Task: estimate the DFT-HSE06 result for Ta on Hf's site next to interstitial H in HfZrO4 (space group Pc) (net spin 0 μB at charge +2 and 1 μB at charge +1) (remark: one charge is never the lowest (negative U); the pair isn't bound at some charges).
Answer: (+1/+2) level relative to the valence band maximum 4.46 eV and (+1/+2) level's depth below the conduction band minimum 1.15 eV

Task: estimate the DFT-HSE06 result for a nearest-neighbor Ta_Hf–Ba_Hf pair in monoclinic HfO₂ (overall spin moment 0 μB when the defect charge is +1, 1 μB when it is 0) (remark: one charge is never the lowest (negative U)).
Answer: (0/+1) level relative to the valence band maximum 1.46 eV and (0/+1) level's depth below the conduction band minimum 4.26 eV

Task: estimate the HSEsol result for a nearest-neighbor Ge_Ga–Ca_Ga pair in wurtzite GaN (space group P6₃mc, hexagonal) (most favourable atomic arrangement for each defect charge) (remark: its two charges lie on unlike sites or axes; not checked against measurements).
Answer: (0/+1) level relative to the valence band maximum 0.14 eV, rate of change with pressure of E_T − E_V for the (+1/0) level -2 meV/GPa and d[E_C − ε(+1/0)]/dP 39 meV/GPa

Task: estimate the DFT-r2SCAN result for Y on Al's site next to a vacancy of O in α-Al2O3 (space group R-3c) (net spin 0 μB at charge +2 and 1 μB at charge +1, in a metastable form at charge +2) (remark: this method missed its lab check).
Answer: (+1/+2) level relative to the valence band maximum 2.46 eV and (+1/+2) level's depth below the conduction band minimum 4.69 eV

Q: What does DFT-HSE06 give for a nearest-neighbor Nᵢ–Ti_Si pair in 4H-SiC (most favourable atomic arrangement for each defect charge) (remark: the spin is unsure; its two charges lie on unlike sites or axes; not checked against measurements)?
A: The (0/+1) level relative to the valence band maximum is 0.56 eV, the rate of change with pressure of E_T − E_V for the (+1/0) level is 6 meV/GPa and the d[E_C − ε(+1/0)]/dP is -4 meV/GPa.

Q: What does DFT-r2SCAN give for a nearest-neighbor Oᵢ–W_In pair in c-In₂O₃ (most favourable atomic arrangement for each defect charge) (remark: not checked against measurements)?
A: The (+1/+3) level relative to the valence band maximum is 0.28 eV, the rate of change with pressure of E_T − E_V for the (+3/+1) level is -19 meV/GPa and the d[E_C − ε(+3/+1)]/dP is 52 meV/GPa.